DFT results

With PBEsol ΔSCF on HSE06 geometries, we obtain for the mean line of the regular O atoms inside the amorphous HfO2 in a stack of bilayer of a-HfO$_2$ on top of a-In$_3$GaZn$_2$O$_8$ (remark: one small model of the interface; includes this model's interface dipole) an O 1s chemical shift from the average binding energy in the bulk-like region of the amorphous In$_3$GaZn$_2$O$_8$ of -0.12 eV.
With hybrid DFT (HSE06), we obtain for Os substituting for Al in alpha-Al$_2$O$_3$ (total magnetic moment 1 μB for q = 0 and 0 μB for q = -1) (remark: such barriers missed their lab check, and real ones can be far lower) a classical electron capture barrier at charge 0 from the configuration coordinate diagram of 1.10 eV and a ΔE$_b$ for e⁻ capture (Marcus), initial charge state 0 of 0.95 eV.
With detailed balance with unit sticking on RPBE//rev-vdW-DF2, we obtain for molecularly adsorbed 1,3-cyclopentadiene on Ru(0001) (remark: the same calculation in rev-vdW-DF2 missed its lab check on binding energies) a log10 of the thermal desorption rate constant k$_{des}$ in s⁻¹ at 200 °C of 8.8, a log10 of the thermal desorption rate constant k$_{des}$ in s⁻¹ at 300 °C of 10.3 and a log10 of the thermal desorption rate constant k$_{des}$ in s⁻¹ at 400 °C of 11.4.
With r2SCAN+rVV10, we obtain for the reaction GaCl3(g) + H* → GaCl2* + HCl(g) (exchange with a surface group; the two bonds swap partners) at a surface Ge atom next to Ge on hydrogen-terminated Si(001)-2×1 surface (2.36 nm² surface cell) (remark: not checked against measurements) a surface reaction barrier from the adsorbed reactant, E$_{act}$ of 1.09 eV, a relative energy of the transition state (zero = separated reactants) of 0.37 eV, a reverse reaction barrier relative to the adsorbed product state of 0.72 eV and an overall kinetic barrier for reaction and desorption (largest cumulative climb between any state and a later one) of 1.09 eV.
Calculations on H at the asymmetric 52.2° grain boundary (3 -4 0)/(2 -11 10) (Σ75) in CsCl-type NiAl (lowest arrangement found, 3.25 solute atoms per nm²) with DFT (PBEsol) (remark: not checked against measurements) yield an avg. per-solute segregation energy (ref. ground-state site in bulk NiAl, negative = attractive) of -0.59 eV.
Calculations on an individual Mo atom on the (100) surface of W with r2SCAN+rVV10 (remark: the slab's magnetism may be an artefact) yield an adatom–W bond length (shortest) at the most stable site of 2.54 angstrom, a vertical distance above the outermost atom of the clean surface, at the minimum-energy site of 1.43 angstrom, a net atomic charge from Bader analysis at the most stable site of -0.31 e and an adatom spin moment magnitude (Hirshfeld) at the preferred adsorption site of 0.01 Bohr magnetons.
With RPBE//r2SCAN+rVV10, we obtain for the etch step (*Si)2(*SiF)Si• + COF2(g) → (*Si)2(*SiF)SiF + COF(g) (the dangling bond taking F from COF2) on Si(100)-(2×1), with one F on each dimer atom (1.18 nm² cell) (remark: not checked against measurements) a pre-reaction adsorption energy, negative for a bound state of 0.15 eV, a reaction energy from the separated reactants to the separated products of -0.36 eV, a reaction energy before product desorption, relative to the separated reactants of -0.16 eV and an energy change on desorption of the gaseous product of -0.21 eV.
Calculations on the oxidative attack of H$_2$O$_2$ on the Si–Ge bond of the SiH(GeH$_3$)(SiH$_3$)–GeH$_3$ cluster model of SiGe in water (3 additional explicit water molecules, 1 M etchant, single-step oxidation, alternative to the lowest pathway found) with LC-ωPBE-D3(BJ)/SMD//B3LYP-D4 (remark: this method missed its lab check; ωB97M-V's barriers for Ge and SiGe are far above those from measured etch rates) yield a maximum Gibbs energy rise from the reactants or any minimum to a later transition state at 25 °C of 174.9 kJ mol⁻¹.
With ωB97M-V/C-PCM//B3LYP-D4, we obtain for the aqueous cleavage of the Ge-S bond of Ge(OH)3-SGeH3 (a cluster model of sulfur-passivated germanium) by F⁻ (3 further explicit waters, etchant at 1 mol/L, associative path) (remark: this method missed its lab check; the change with temperature is unreliable) a log10 of the pseudo-first-order Eyring rate constant per bond in s⁻¹ at 80 °C and 1 mol/L etchant of 7.2.
Calculations on the decomposition SiHF* → SiH* + F* over Ni-terminated δ-Ni$_2$Si(100), indexed with b < a < c with harmonic transition-state theory on rev-vdW-DF2 (remark: this method missed its lab check on barriers) yield a log10 of the forward rate coefficient in s⁻¹ at 200 °C of -1.7, a log10 of the forward rate coefficient in s⁻¹ at 300 °C of 0.8, a log10 of the forward rate coefficient in s⁻¹ at 400 °C of 2.6 and a log10 of the reverse rate constant in s⁻¹ at 300 °C, per site at unit coverages of 6.4.
With r2SCAN+rVV10, we obtain for La-doped wurtzite AlN with La on 4.17% of cation sites (fully relaxed Al$_{46}$La$_2$N$_{48}$ supercell, one special quasi-random structure) a mean net Bader charge of Al of 2.50 e, a mean net Bader charge of La of 1.80 e and a mean net Bader charge of N of -2.47 e.
Calculations on Co(CH2CHCH2) adsorbed on Co/Si-terminated CoSi(100) precovered with 8.5 SiCl per nm² (1.17 nm² cell) with optB88-vdW//rev-vdW-DF2 (remark: the same calculation in rev-vdW-DF2 missed its lab check on clean surfaces; the search may have missed a lower arrangement of the layer) yield a formation energy relative to Co(s), CH$_4$(g) and H$_2$(g) of 2.95 eV and a ΔE$_{ads}$ relative to the clean surface (positive = weaker adsorption) of 0.58 eV.
With rev-vdW-DF2, we obtain for an adlayer of EtCp on Al-terminated RuAl(100) (1.61 nm² cell) (remark: not checked against measurements) an adsorbate formation energy averaged over the layer, 5.6 nm⁻², with chemical potentials set by CH$_4$(g) and H$_2$(g) of 6.84 eV.
Calculations on C on In's site in zinc-blende InAs [F-43m] (charge +1, no free-carrier scattering, 1e20 defects/cm³, 300 K, relaxation-time approximation) with r2SCAN + T-matrix and Boltzmann transport (remark: this method missed its lab check on dopants that give free carriers; the defect's scattering is probably a little low; the host's gap nearly or wholly closes in this functional) yield a cut-off frequency below which phonon modes account for 50% of the lattice heat conduction of 0.93 THz and a phonon MFP at 50% thermal conductivity accumulation of 430 nm.
Calculations on the [010]-oriented step edge on the (100) face of Mo [No. 229] (vicinal model: unreconstructed (501), single-height steps, terrace width = 7.8 Å) with LDA on rescaled PBEsol geometries (remark: such dipoles came out smaller than the few measured ones) yield a step dipole moment per repeat unit (positive when it reduces the work function) of 0.036 D.
With RPBE//r2SCAN+rVV10, we obtain for the removal of one surface atom as HfF4(g) on restructured bare (001) surface of monoclinic HfO$_2$ following exchange of 5.7 oxygen atoms per nm² for 2 F apiece (1.05 nm² surface cell) (remark: not checked against measurements; an upper bound) a ΔE$_{removal}$ at the most favorable site found, with any ligands drawn from the surface of 2.07 eV.